First-principles data

Within HSE06, Sc on Y's site in YAG (Y3Al5O12) (Ia-3d) (with the pure elements as reservoirs) (remark: a hybrid suits this metal reservoir poorly; not checked against measurements) is found to have a defect formation energy with EF halfway between the VBM and CBM of 0.66 eV, a lowest-formation-energy charge state at midgap of 0.00 e, a formation energy (charge +2, Fermi level at VBM) of -0.42 eV, a formation energy (charge 0, Fermi level at VBM) of 0.66 eV and a formation energy (charge -1, Fermi level at VBM) of 6.64 eV.
Within r²SCAN+rVV10, monoclinic (P21/c) HfO2 with Sn on 6.25% of the cation sites (clamped to the polar phase's (111) plane at +2% biaxial strain, in its own lowest orientation, one quasi-random Hf30Sn2O64 cell) (remark: not checked against measurements) is found to have a total energy relative to the ferroelectric orthorhombic (Pca2_1) film of -7.8 meV per formula unit.
Within r²SCAN+rVV10, HfSSe (Se-Hf-S from the top) on ZrS₂ in the AbC BcA stacking (sites lettered from the bottom, anions in capitals, strained to a common lattice) (remark: not checked against measurements) is found to have an absolute Γ-point VBM position (referenced to the vacuum above) of -6.144 eV, a layer-resolved VBM weight (layer 1, numbered bottom to top) of 0.00 %, a layer-resolved VBM weight (layer 2, numbered bottom to top) of 100 %, a vacuum-aligned CBM at M (top-side vacuum reference) of -5.363 eV, a contribution of layer 1 from the bottom to the conduction band minimum of 88 % and a contribution of layer 2 from the bottom to the conduction band minimum of 12 %.
Within rev-vdW-DF2, an ordered monolayer of the thiol C4H10S (R-SH → RS* + ½ H2, R = butyl) on bare Pd(111) (3.81 molecules per nm², 1 per cell) (remark: r2SCAN+rVV10's magnetism here may be an artefact) is found to have a no. of gauche bonds in tails of 0 per cell, an average number of molecule–surface bonds of 3 per molecule and an average S(molecule)–Pd(surface) bond distance of 2.42 Å.
W on La's site in cubic La2O3 (Ia-3) (on the 24d site with 6 O neighbours at a mean 2.45 Å, in the growth that favours it most, with chemical potentials relative to the elements of 0 eV for W and -3.49 eV for La) was studied in r²SCAN with HSE06 band edges (remark: not checked against measurements), where its defect formation energy with EF halfway between the VBM and CBM equals -0.23 eV.
Within r²SCAN, a Ga DB (As_2O back-bonded) near Al₂O₃/In₀.₅Ga₀.₅As(001) with cation termination (0.5 Å into the In0.5Ga0.5As from interface 2, the lower cation-terminated (001) face of In0.5Ga0.5As against Al2O3, total charge 0, reaction: among the atoms of Ga-H + H′2, a step that breaks In-H and H-H and forms Ga-H, In-O and H-H) (remark: one path at one site in one model; not checked against measurements) is found to have an energy of the final state with respect to the neutral passivated site alone and a free H₂ molecule of 0.18 eV.
Within HISS, a Te(Si)-B(Si) pair in elemental silicon (net spin 0 μB at charge +1 and 1 μB at charge 0) (remark: depends on the cell's size; such values missed their lab check) is found to have an E_rel (q = +1, from the q = 0 geometry) of 0.02 eV, a SHR in charge state +1, from the geometry of charge state 0 of 0.55, an effective phonon energy ħΩ in charge state +1, along the +1/0 configuration coordinate of 39 meV, an E_rel (q = 0, from the q = +1 geometry) of 0.02 eV, a SHR in charge state 0, from the geometry of charge state +1 of 0.52 and an effective phonon energy ħΩ in charge state 0, along the +1/0 configuration coordinate of 37 meV.
Within PBEsol, polar orthorhombic (Pca21) Hf0.5Zr0.5O2 with Ba on 3.12% of the cation sites and compensating vacancies on 1.56% of the O sites (clamped to the polar phase's (001) plane at +3% biaxial strain, in its own lowest orientation, one quasi-random Zr16Hf15BaO63 cell) (remark: not checked against measurements) is found to have a total energy relative to the ferroelectric orthorhombic (Pca2_1) film of -24.7 meV per formula unit.
a slab model of the tetragonal Hf₀.₅Zr₀.₅O₂ (101) surface (P42/nmc, free-standing, 5 cation layers) (indexed on a 3.6 × 3.6 × 5.2 Å cell, Hf and Zr in alternate planes, with 3 HCl taken up on each face per 45 Å² cell) was studied in LDA on r²SCAN+rVV10 geometries (remark: not checked against measurements; it may have no barrier to the lower form; sensitive to the arrangement of H; only metastable), where its absolute difference in E_vac between the top and bottom surfaces equals 0.20 eV.
interstitial N near the interface of amorphous Al2O3 on amorphous InGaZn4O7 (1.7 Å into the amorphous InGaZn4O7 from interface 1, bonded to 1 Al + 2 O at charge +3, bonded to 1 O + 3 Zn at charge -1, Fermi level at the VBM of amorphous InGaZn4O7, against N2 molecules) was studied in HSE06 (remark: one site in one model; its depth differs with its charge; not checked against measurements), where its formation energy, charge state +1 equals 1.73 eV.
Within ωB97M-V/SMD//B3LYP-D4, the second intermediate species formed as HF splits the silicon–germanium bond of Si(GeH₃)(SiH₃)(OH)-GeH₃ (a cluster mimicking SiGe) in aqueous solution (3 further explicit waters, etchant at 1 mol/L, associative path; at this point: with the bond broken and a new group on the center) is found to have a central Si atomic charge (IAO) of 1.13 e, an IAO charge on the leaving Ge of -0.32 e and a Si-F WBO (newly formed bond) of 0.59.
Within r²SCAN ΔSCF on r²SCAN+rVV10 geometries, a surface Pt atom (bonded to 9 Pt, and to Cl of the adsorbate; 0.1 Å above the adsorbate-free surface's top heavy atom) beside intact adsorbed SiMe3Cl on pristine Pt(111) (coverage 0.94 per nm²) (remark: its lab check passed, but had no case like this; at best metastable, as a reacted form is lower) is found to have a BE(Pt 4f7/2) relative to the Fermi edge with single-line experimental calibration of 70.86 eV, a Pt 4f7/2 chemical shift referenced to the substrate's own Pt 4f7/2 line of -0.20 eV, an initial-state Pt 4f7/2 chemical shift referenced to the substrate signal of -0.25 eV and a final-state component of the Pt 4f7/2 CLS (referenced to the substrate line) of 0.05 eV.
Al(CH₃)₃* → Al(CH₃)₂* + CH₃* on Cp-precovered (3.7 nm⁻²) Al/Ni-terminated NiAl(110) (1.64 nm² cell) was studied in r²SCAN+rVV10//rev-vdW-DF2 (remark: the same calculation in rev-vdW-DF2 missed its lab check on clean surfaces' barriers; an adsorbed state may be short-lived; the barrier may be too high, as the path starts above the reactants' lowest state; the saddle has no imaginary mode on a rigid slab; the saddle is mainly another motion than the bond's breaking), where its reverse Ea relative to isolated adsorbed products equals 0.97 eV.
a single Ni adatom at a square-microfacet (A-type) step on the Al(111) surface was studied in PBEsol (remark: the adatom is metastable, as it's lower once it enters or rearranges the surface), where its relative energy of the lower-edge step site (terrace = 0) equals -1.212 eV.
Within binary-encounter-Bethe (BEB) theory on G0W0 levels//ωB97X-D3(BJ), gaseous SiMe2F(NHSiMe3) (name: fluorodimethyl(trimethylsilylamino)silane) (remark: not checked against measurements) is found to have a Maxwellian electron-impact ionization rate coefficient at Te = 2 eV of 4.2e-16 m³/s, a Maxwellian electron-impact ionization rate coefficient at Te = 3 eV of 4e-15 m³/s, a Maxwellian electron-impact ionization rate coefficient at Te = 5 eV of 3e-14 m³/s and a Maxwellian electron-impact ionization rate coefficient at Te = 10 eV of 1.7e-13 m³/s.
An O atom (bonded to 1 In and 3 Zn at 1.94 to 2.15 Å) in amorphous In-Ga-Zn oxide (In:Ga:Zn = 1:1:2) (defect-free, quenched sample 8) was studied in LAK on r²SCAN geometries (remark: such values missed their lab check; a learned potential made the glass), where its ¹⁷O quadrupole coupling constant (C_Q) equals 2.95 MHz.
Fe(Y) in cubic yttrium sesquioxide (on the Y site with 6 O neighbours at a mean 2.28 Å, net spin 4 μB at charge +1 and 5 μB at charge 0) was studied in HSE06 (remark: such barriers missed their lab check, and real ones can be far lower), where its classical barrier to electron trapping by the defect in charge state +1, from configuration-coordinate curves equals 1.67 eV.
A surface Hf atom (bonded to 6 O, and to F of the adsorbate; 1.6 Å below the adsorbate-free surface's top heavy atom) beside intact adsorbed CF2 on monoclinic HfO₂(1̄11) hydroxylated to 2.3 bridged and 2.3 terminal OH groups/nm² (coverage 0.76 per nm²) was studied in HSE06 ΔSCF on r²SCAN+rVV10 geometries (remark: its lab check passed, but had no case like this; its calibration, in a metal, may not carry over; at best metastable, as a reacted form is lower; a bond of the surface opens; less sure for a transition metal in a compound), where its Hf 4f7/2 binding energy (referenced to the vacuum level of the adsorbate-free surface, calibrated to one measured line) equals 21.73 eV.
Within vdW-DF2, MgCp2 adsorbed on bare W(110) (coverage 0.88 per nm², intact) (remark: partly dissociated, with a bond stretched by over 18%) is found to have a length of the shortest adsorbate-to-surface Mg-W bond of 2.83 Å.
Within r²SCAN on r²SCAN+rVV10 geometries, an F atom (bonded to Xe, and to Zr of the surface) of intact adsorbed XeF2 on ZrO₂(1̄11) (monoclinic, hydroxylated, bridging OH at 4.5 nm⁻²) (coverage 0.75 per nm²) (remark: at best metastable, as a reacted form is lower) is found to have an atoms-in-molecules (AIM) charge on F in the ground state of -0.65 e.
SiHOCH(CH₃)₂(ads) → SiOCH(CH₃)₂(ads) + H(ads) on C54-TiSi₂(131) (Si/Ti termination, a < b < c) was studied in RPBE//rev-vdW-DF2 (remark: not checked against measurements), where its ΔrE for separately adsorbed species equals 0.06 eV.
Within r²SCAN+rVV10, the reaction C(CH3)3* → H* + CH2C(CH3)2(g) (β-hydride elimination; the group's β H atom goes to a surface As atom that is two bonds from its site) at the two atoms of one dimer (As-C(CH3)3 and bare As) on otherwise clean AlAs(001)-c(4×4)β (the dimer is the middle one of its block, 1.28 nm² cell) (remark: the saddle covers only part of the step) is found to have a d(H–As) at the TS (bond formed) of 1.98 Å, a d(C–H) at the TS (bond cleaved) of 1.24 Å, a transition-state interatomic distance of the As–C bond broken in the reaction, smaller of two values of 4.15 Å, a TS bond length of the longer of the two As–C bonds that are cleaved of 4.83 Å and a lower bound on the imaginary frequency of the transition state of 1221 cm⁻¹.
an individual Fe atom on an uncovered TaC(100) substrate was studied in r²SCAN+rVV10, where its dTS(ad–C), shortest, lowest-barrier hop equals 2.17 Å, its height h at the TS of the most favorable hop, above the top atom of the clean surface equals 1.66 Å, its Bader charge at the transition state for the most favourable hop equals 0.22 e and its magnitude of the adatom's Hirshfeld spin moment at the transition state of the lowest-barrier hop equals 3.33 μ_B.
Within r²SCAN, Pt diffusing by the vacancy mechanism in tantalum(III) nitride (P6̄m2) (on N's site, paired with a vacancy of N) is found to have a Bader charge on Pt in the most stable configuration of -1.26 e, a magnetic moment of Pt in the lowest-energy state of 0 μ_B, a relaxation volume in the lowest-energy state of 16.6 Å3, a shortest Pt-Ta distance in the lowest-energy state of 2.39 Å and a shortest Pt-N distance in the lowest-energy state of 2.69 Å.